Simulation summary

[DFT (PBEsol)] TiO₂ (space group I4₁/amd, no. 141), anatase structure, in tension along [100], other stresses relaxed (remark: not checked against measurements; in r2SCAN an instability sets in before the peak): ε_eng at peak tensile stress = 22.5 %
[DFT (r2SCAN)] VN (space group Fm-3m), in tension along [100], other stresses relaxed (remark: not checked against measurements; in r2SCAN the structure is unstable, or nearly so, even before it's strained; run without spin, though a magnetic state lies lower at the highest stress; earlier instabilities weren't tested): ε_eng at peak tensile stress = 15 %
[DFT (PBEsol)] SrF₂ (space group Fm-3m, no. 225), fluorite-type structure, in tension along [100], other stresses relaxed (remark: not checked against measurements; in r2SCAN an instability sets in before the peak): ε_eng at peak tensile stress = 50 %
[RPBE] NbAl₃ (space group I4/mmm, no. 139), D022 structure, in tension along [111], other stresses relaxed (remark: not checked against measurements; in r2SCAN an instability sets in before the peak): ε_eng at peak tensile stress = 22.5 %
[DFT (PBEsol)] ZrO₂ (space group Pca2₁, no. 29), polar orthorhombic structure, axes b < c < a, in tension along [001], other stresses relaxed (remark: not checked against measurements; the functionals may not fail in the same way): ε_eng at peak tensile stress = 8.3 %
[RPBE] Cu₃Sn (space group Pmmn, no. 59), D0a structure, axes b < c < a, in tension along [001], other stresses relaxed (remark: not checked against measurements): ε_eng at peak tensile stress = 15 %
[DFT (PBEsol)] KTaO₃ (space group Pm-3m, no. 221), cubic perovskite structure, in tension along [100], other stresses relaxed (remark: not checked against measurements; in r2SCAN an instability sets in before the peak): ε_eng at peak tensile stress = 22.5 %
[DFT (r2SCAN)] RhAl (space group Pm-3m), in tension along [111], other stresses relaxed (remark: not checked against measurements; in r2SCAN an instability sets in before the peak): ε_eng at peak tensile stress = 22.5 %
[DFT (PBEsol)] Sn (space group I41/amd), white-tin-type structure, in tension along [110], other stresses relaxed (remark: not checked against measurements): ε_eng at peak tensile stress = 10 %
[DFT (r2SCAN)] CdS (space group P63mc), wurtzite structure, in tension along [2-1-10], other stresses relaxed (remark: not checked against measurements): ε_eng at peak tensile stress = 19.1 %
[DFT (PBEsol)] WSi2 (space group I4/mmm), C11b structure, in tension along [111], other stresses relaxed (remark: not checked against measurements; in r2SCAN an instability sets in before the peak): ε_eng at peak tensile stress = 17.5 %